Computed values

Na2TeCl5 (Cmcm, No. 63) was studied in r2SCAN+rVV10, where its unscreened Drude plasma energy equals 2.64 eV, its smallest principal value of unscreened ħω_p equals 0.07 eV, its energy of the lowest plasmon mode equals 2.79 eV, its onset of interband transitions equals 8.60 eV, its extent of the optically clear region above the plasmon energy equals 5.81 eV and its solar absorptance α_s (opaque) equals 64 %.
AgAuIn (P4/nmm, No. 129) was studied in r2SCAN meta-GGA, where its unscreened Drude plasma energy equals 8.13 eV, its smallest principal value of unscreened ħω_p equals 6.77 eV, its energy of the lowest plasmon mode equals 9.13 eV, its −Re(ε)/Im(ε) at a wavelength of 633 nm equals 1.7, its solar absorptance α_s (opaque) equals 20 % and its visible light transmittance of a 10 nm film equals 31 %.
Within r2SCAN meta-GGA, Mg2Ir2Sn (Immm) is found to have an unscreened Drude plasma energy of 5.03 eV, a smallest principal value of unscreened ħω_p of 4.15 eV, an energy of the lowest plasmon mode of 16.04 eV, a −Re(ε)/Im(ε) at a wavelength of 633 nm of 0.14, a solar absorptance α_s (opaque) of 46 % and a visible light transmittance of a 10 nm film of 34 %.
Within r2SCAN meta-GGA, Ba2MgZn3Al4 (P-4m2) is found to have an unscreened Drude plasma energy of 4.82 eV, a smallest principal value of unscreened ħω_p of 4.50 eV, an energy of the lowest plasmon mode of 11.22 eV, a −Re(ε)/Im(ε) at a wavelength of 633 nm of 0.18, a solar absorptance α_s (opaque) of 40 % and a visible light transmittance of a 10 nm film of 25 %.
Within r2SCAN meta-GGA, ScHf3Rh4 (Pmmm, No. 47) is found to have an unscreened Drude plasma energy of 5.68 eV, a smallest principal value of unscreened ħω_p of 4.49 eV, an energy of the lowest plasmon mode of 12.16 eV, a −Re(ε)/Im(ε) at a wavelength of 633 nm of 0.43, a solar absorptance α_s (opaque) of 41 % and a visible light transmittance of a 10 nm film of 47 %.
Within r2SCAN meta-GGA, MgPd3Sn3 (R-3, No. 148) is found to have an unscreened Drude plasma energy of 4.95 eV, a smallest principal value of unscreened ħω_p of 4.56 eV, an energy of the lowest plasmon mode of 12.78 eV, a solar absorptance α_s (opaque) of 43 %, a visible light transmittance of a 10 nm film of 19 % and an energy width ΔE of the hyperbolic window of 0.00 eV.
Within r2SCAN+rVV10, BiIn2SnSe4 (P2/m, No. 10) is found to have an unscreened Drude plasma energy of 3.75 eV, a smallest principal value of unscreened ħω_p of 3.48 eV, an energy of the lowest plasmon mode of 14.98 eV, a −Re(ε)/Im(ε) at a wavelength of 633 nm of 0.00, a solar absorptance α_s (opaque) of 44 % and a visible light transmittance of a 10 nm film of 19 %.
Within r2SCAN meta-GGA, CdP3 (Pmmn, No. 59) is found to have an unscreened Drude plasma energy of 4.14 eV, a smallest principal value of unscreened ħω_p of 0.34 eV, an energy of the lowest plasmon mode of 2.10 eV, an onset of interband transitions of 0.80 eV, an extent of the optically clear region above the plasmon energy of 0.00 eV and a solar absorptance α_s (opaque) of 58 %.
Sc2PdZn16 (R3m, No. 160) was studied in r2SCAN meta-GGA, where its unscreened Drude plasma energy equals 3.63 eV, its smallest principal value of unscreened ħω_p equals 3.42 eV, its energy of the lowest plasmon mode equals 12.92 eV, its −Re(ε)/Im(ε) at a wavelength of 633 nm equals 0.03, its solar absorptance α_s (opaque) equals 36 % and its visible light transmittance of a 10 nm film equals 21 %.
Within r2SCAN meta-GGA, V6RhSn (Pm-3, No. 200) is found to have an unscreened Drude plasma energy of 2.38 eV, an energy of the lowest plasmon mode of 18.12 eV, a −Re(ε)/Im(ε) at a wavelength of 633 nm of 0.24, a solar absorptance α_s (opaque) of 34 %, a visible light transmittance of a 10 nm film of 14 % and a mean imaginary part of the interband dielectric function from 800 to 2500 nm of 62.
V2Zn (Fmmm, No. 69) was studied in r2SCAN meta-GGA, where its unscreened Drude plasma energy equals 4.93 eV, its smallest principal value of unscreened ħω_p equals 3.60 eV, its energy of the lowest plasmon mode equals 16.10 eV, its solar absorptance α_s (opaque) equals 40 %, its visible light transmittance of a 10 nm film equals 20 % and its energy width ΔE of the hyperbolic window equals 0.00 eV.
Within r2SCAN meta-GGA, FeB (Cmcm) is found to have an unscreened Drude plasma energy of 5.42 eV, a smallest principal value of unscreened ħω_p of 4.88 eV, a solar absorptance α_s (opaque) of 43 %, a visible light transmittance of a 10 nm film of 29 %, an energy width ΔE of the hyperbolic window of 0.00 eV and a mean imaginary part of the interband dielectric function from 800 to 2500 nm of 26.
Sr2Au3As (Fmmm, No. 69) was studied in r2SCAN meta-GGA, where its unscreened Drude plasma energy equals 3.14 eV, its smallest principal value of unscreened ħω_p equals 0.93 eV, its energy of the lowest plasmon mode equals 9.36 eV, its −Re(ε)/Im(ε) at a wavelength of 633 nm equals 0.02, its solar absorptance α_s (opaque) equals 51 % and its visible light transmittance of a 10 nm film equals 37 %.
Zr2NbGa (P4/mmm) was studied in r2SCAN meta-GGA, where its unscreened Drude plasma energy equals 3.90 eV, its smallest principal value of unscreened ħω_p equals 3.52 eV, its energy of the lowest plasmon mode equals 16.89 eV, its −Re(ε)/Im(ε) at a wavelength of 633 nm equals 0.08, its solar absorptance α_s (opaque) equals 39 % and its visible light transmittance of a 10 nm film equals 19 %.
Within r2SCAN meta-GGA, Ti2Pd2Pt (Cmcm, No. 63) is found to have an unscreened Drude plasma energy of 2.96 eV, a smallest principal value of unscreened ħω_p of 2.37 eV, an energy of the lowest plasmon mode of 11.54 eV, a solar absorptance α_s (opaque) of 47 %, a visible light transmittance of a 10 nm film of 20 % and an energy width ΔE of the hyperbolic window of 0.00 eV.
ScGaAl2 (P4/mmm, No. 123) was studied in r2SCAN meta-GGA, where its unscreened Drude plasma energy equals 6.03 eV, its smallest principal value of unscreened ħω_p equals 5.95 eV, its energy of the lowest plasmon mode equals 15.23 eV, its solar absorptance α_s (opaque) equals 39 %, its visible light transmittance of a 10 nm film equals 10 % and its energy width ΔE of the hyperbolic window equals 0.00 eV.